DFT results

Calculations on a surface Cu atom (bonded to 9 Cu, and to O of the adsorbate; 0.2 Å above the adsorbate-free surface's top heavy atom) beside the adsorbed product of the step AlMe2(OiPr) → AlMe(OiPr)* + Me* on adsorbate-free Cu(111) (surface concentration Γ = 1.14 nm⁻²) with r2SCAN ΔSCF on r2SCAN+rVV10 geometries (remark: its lab check passed, but had no case like this; the product may have lower forms) yield a Cu 2p3/2 BE (vs. EF, one-point calibration to experiment) of 932.40 eV, a Cu 2p3/2 binding energy shift relative to the substrate peak of -0.40 eV, an initial-state contribution to the Cu 2p3/2 core-level shift relative to the substrate peak of -0.42 eV and a ΔBE_final(Cu 2p3/2) vs. substrate peak of 0.02 eV.